Task: estimate the PET-OMAD-S (machine-learned potential) result for yttrium hafnium phosphide (Y2HfP3) (P-3m1, No. 164).
Answer: polycrystalline shear modulus in the Voigt-Reuss-Hill approximation 68.17 GPa, VRH Young's modulus 167.9 GPa, C11 190.1 GPa, C12 49.09 GPa, C13 72.64 GPa and C33 169.6 GPa

Task: estimate the PET-MAD-S 1.6 (machine-learned potential) result for GaInS2Te (Cc, No. 9).
Answer: polycrystalline shear modulus in the Voigt-Reuss-Hill approximation 15.80 GPa, VRH Young's modulus 38.86 GPa, highest phonon frequency at q = 0 for the cell used in the calculation 360.6 cm^-1, energy relative to the composition-weighted average of Ga2S2Te and In2S2Te in their I41md forms 0.325 meV/atom, ν_VRH 0.230 and vL (polycrystal) 3.223 km/s

Q: What does PET-OMat-S (machine-learned potential) give for Y2HfTi3Ir4 intermetallic (C222, No. 21)?
A: The polycrystalline shear modulus in the Voigt-Reuss-Hill approximation is 35.22 GPa, the VRH Young's modulus is 97.55 GPa, the highest phonon frequency at q = 0 for the cell used in the calculation is 311.4 cm^-1, the energy relative to the composition-weighted average of YTi2Ir2 and YHf2Ir2 in their I4/mmm forms is 11.28 meV/atom, the ν_VRH is 0.385 and the vL (polycrystal) is 4.230 km/s.

Q: What does MACE-MPA-0 (machine-learned potential) give for Rh4CuAl5 intermetallic (P-6m2, No. 187)?
A: The polycrystalline shear modulus in the Voigt-Reuss-Hill approximation is 55.49 GPa, the VRH Young's modulus is 145.1 GPa, the C11 is 173.6 GPa, the C12 is 64.24 GPa, the C13 is 120.5 GPa and the C33 is 235.3 GPa.

Task: estimate the PET-OMat-S (machine-learned potential) result for yttrium hafnium platinum silicide (YHfPt4Si2) (P-6m2, No. 187).
Answer: polycrystalline shear modulus in the Voigt-Reuss-Hill approximation 59.62 GPa, VRH Young's modulus 159.1 GPa, C11 257.8 GPa, C12 171.3 GPa, C13 97.62 GPa and C33 215.8 GPa

Q: What does PET-OMAD-S (machine-learned potential) give for GeSi2Sn3 (Imm2, No. 44)?
A: The polycrystalline shear modulus in the Voigt-Reuss-Hill approximation is 25.26 GPa, the VRH Young's modulus is 65.65 GPa, the ν_VRH is 0.300, the Vickers hardness (empirical model) is 3.814 GPa, the vL (polycrystal) is 4.241 km/s and the transverse elastic wave velocity in the polycrystal is 2.268 km/s.

Task: estimate the PET-OMat-S (machine-learned potential) result for titanium palladium silicide (Ti2PdSi2) (P4/mbm, No. 127).
Answer: polycrystalline shear modulus in the Voigt-Reuss-Hill approximation 93.94 GPa, VRH Young's modulus 233.6 GPa, C11 278.2 GPa, C12 97.20 GPa, C13 103.4 GPa and C33 210.1 GPa

Task: estimate the PET-OMAD-S (machine-learned potential) result for tin copper germanide (SnCuGe) (F-43m, No. 216).
Answer: polycrystalline shear modulus in the Voigt-Reuss-Hill approximation 9.61 GPa, VRH Young's modulus 27.67 GPa, C11 112.4 GPa, C12 58.60 GPa, C44 4.00 GPa and ν_VRH 0.440